With DFT (r2SCAN), we obtain for MgPtAl5 (space group P4/mmm) a volume-normalised absorption cross-section of a small spherical particle in water over 400–700 nm of 10 μm²/μm³ and a volume-normalised absorption cross-section of a small spherical particle in water over 700–1350 nm of 2.8 μm²/μm³. With r2SCAN+rVV10, we obtain for DyBi (space group Fm-3m) a volume-normalised absorption cross-section of a small spherical particle in water over 400–700 nm of 12 μm²/μm³ and a volume-normalised absorption cross-section of a small spherical particle in water over 700–1350 nm of 4.4 μm²/μm³. With DFT (r2SCAN), we obtain for Ca2MgAg (space group P4/mmm) a volume-normalised absorption cross-section of a small spherical particle in water over 400–700 nm of 39 μm²/μm³ and a volume-normalised absorption cross-section of a small spherical particle in water over 700–1350 nm of 6.9 μm²/μm³. With DFT (r2SCAN), we obtain for TiTaCrRh (space group F-43m) a volume-normalised absorption cross-section of a small spherical particle in water over 400–700 nm of 8.8 μm²/μm³ and a volume-normalised absorption cross-section of a small spherical particle in water over 700–1350 nm of 3.0 μm²/μm³. With DFT (r2SCAN), we obtain for HoB6 (space group Pm-3m) a volume-normalised absorption cross-section of a small spherical particle in water over 400–700 nm of 13 μm²/μm³ and a volume-normalised absorption cross-section of a small spherical particle in water over 700–1350 nm of 24 μm²/μm³. With DFT (r2SCAN), we obtain for Zr3Ag2In4 (space group C2/m) a volume-normalised absorption cross-section of a small spherical particle in water over 400–700 nm of 13 μm²/μm³ and a volume-normalised absorption cross-section of a small spherical particle in water over 700–1350 nm of 5.4 μm²/μm³. With DFT (r2SCAN), we obtain for LaMgCuGa2 (space group I-4m2) a volume-normalised absorption cross-section of a small spherical particle in water over 400–700 nm of 18 μm²/μm³ and a volume-normalised absorption cross-section of a small spherical particle in water over 700–1350 nm of 6.7 μm²/μm³. With DFT (r2SCAN), we obtain for Ca2ScHfAs4 (space group P2/m) a volume-normalised absorption cross-section of a small spherical particle in water over 400–700 nm of 19 μm²/μm³ and a volume-normalised absorption cross-section of a small spherical particle in water over 700–1350 nm of 8.0 μm²/μm³. With DFT (r2SCAN), we obtain for TmCu2Ge2 (space group I4/mmm) a volume-normalised absorption cross-section of a small spherical particle in water over 400–700 nm of 16 μm²/μm³ and a volume-normalised absorption cross-section of a small spherical particle in water over 700–1350 nm of 5.4 μm²/μm³. Calculations on Ti6IrPt (space group Pm-3) with DFT (r2SCAN) yield a volume-normalised absorption cross-section of a small spherical particle in water over 400–700 nm of 17 μm²/μm³ and a volume-normalised absorption cross-section of a small spherical particle in water over 700–1350 nm of 3.5 μm²/μm³. With DFT (r2SCAN), we obtain for Zn2Ga (space group Cmcm) a volume-normalised absorption cross-section of a small spherical particle in water over 400–700 nm of 3.3 μm²/μm³ and a volume-normalised absorption cross-section of a small spherical particle in water over 700–1350 nm of 1.9 μm²/μm³. Calculations on TiZn13 (space group C2/m) with DFT (r2SCAN) yield a volume-normalised absorption cross-section of a small spherical particle in water over 400–700 nm of 9.6 μm²/μm³ and a volume-normalised absorption cross-section of a small spherical particle in water over 700–1350 nm of 3.1 μm²/μm³. With DFT (r2SCAN), we obtain for Zn6Ga (space group R-3) a volume-normalised absorption cross-section of a small spherical particle in water over 400–700 nm of 4.5 μm²/μm³ and a volume-normalised absorption cross-section of a small spherical particle in water over 700–1350 nm of 2.0 μm²/μm³. Calculations on Sr3Pt4Ge4 (space group Immm) with DFT (r2SCAN) yield a volume-normalised absorption cross-section of a small spherical particle in water over 400–700 nm of 26 μm²/μm³ and a volume-normalised absorption cross-section of a small spherical particle in water over 700–1350 nm of 9.3 μm²/μm³. With DFT (r2SCAN), we obtain for Ta4ZnC3 (space group P6_3/mmc) a volume-normalised absorption cross-section of a small spherical particle in water over 400–700 nm of 11 μm²/μm³ and a volume-normalised absorption cross-section of a small spherical particle in water over 700–1350 nm of 3.1 μm²/μm³. With r2SCAN+rVV10, we obtain for SrPd2Bi2 (space group P4/nmm) a volume-normalised absorption cross-section of a small spherical particle in water over 400–700 nm of 27 μm²/μm³ and a volume-normalised absorption cross-section of a small spherical particle in water over 700–1350 nm of 6.0 μm²/μm³.